## Sr3Sn5 (Cmcm, #63)
r2SCAN results
optical reflectivity R at 450 nm: 55 %
optical reflectivity R at 550 nm: 58 %
optical reflectivity R at 633 nm: 53 %
optical reflectivity R at 650 nm: 53 %

## Co3CuAl4 (P4/mmm)
r2SCAN results
formation energy from the elements: -0.47 eV per atom

## Ta3O8 (Pmma, #51)
r2SCAN results
electron occupation of the 5d subshell per tantalum atom: 2.2
mean energy of the filled tantalum 5d states measured from the Fermi level: -3.74 eV
electron occupation of the 2p subshell per oxygen atom: 4.8
mean energy of the filled oxygen 2p states measured from the Fermi level: -2.43 eV

## V12FeGa3 (Pmmm, #47)
r2SCAN results
formation energy from the elements: -0.20 eV per atom

## Ti6RhGa5 (Immm, #71)
r2SCAN results
remark: metallic, and in good metals electrons carry most of the heat
B/G: 2.02
longitudinal speed of sound: 5.73 km/s
transverse sound velocity: 3.13 km/s
mean sound speed: 3.49 km/s
θ_D: 418 K
κ_min: 1.1 W/(m·K)

## Ba8Te4Se3S (R-3m, #166)
r²SCAN+rVV10 results
elastic constant C11: 62.9 GPa
elastic constant C12: 19.8 GPa
elastic constant C13: 27.3 GPa
elastic constant C33: 55.4 GPa
elastic constant C44: 30.1 GPa
elastic constant C14: -10.9 GPa

## C16H10BrNO2 (P-1, #2)
r²SCAN+rVV10 results
electron effective mass: 5.50 mₑ

## MnGa2TeSe3 (P1, #1)
r²SCAN+rVV10 results
average QTAIM atomic volume of Mn: 15.8 Å³
average QTAIM atomic volume of Ga: 15.4 Å³
average QTAIM atomic volume of Te: 38.9 Å³
average QTAIM atomic volume of Se: 32.8 Å³